Cs2V5O13 [I4mm] was studied in r2SCAN+U, where its transport spin polarization for the optimal current direction equals 0.0 %, its maximal altermagnetic spin-splitting energy equals 0.00 eV and its average altermagnetic (AM) splitting of opposite-spin bands equals 0.000 eV.
Within r2SCAN+U, double perovskite Ca2CoTeO6 is found to have a transport spin polarization for the optimal current direction of 0.0 %, a maximal altermagnetic spin-splitting energy of 0.00 eV, an average altermagnetic (AM) splitting of opposite-spin bands of 0.000 eV and an altermagnetic (AM) stabilisation energy ΔE = min(E_non-AM) − min(E_AM) of -0.8 meV per magnetic atom.
AlRuO4 [P2_1/c] was studied in r2SCAN+rVV10, where its transport spin polarization for the optimal current direction equals 0.0 %, its maximal altermagnetic spin-splitting energy equals 0.00 eV, its average altermagnetic (AM) splitting of opposite-spin bands equals 0.000 eV and its altermagnetic (AM) stabilisation energy ΔE = min(E_non-AM) − min(E_AM) equals -7.6 meV per magnetic atom.
Within DFT-r2SCAN, RbCuCl3 [C2/c] is found to have a transport spin polarization for the optimal current direction of 0.0 %, a maximal altermagnetic spin-splitting energy of 0.00 eV, an average altermagnetic (AM) splitting of opposite-spin bands of 0.000 eV and an altermagnetic (AM) stabilisation energy ΔE = min(E_non-AM) − min(E_AM) of -6.8 meV per magnetic atom.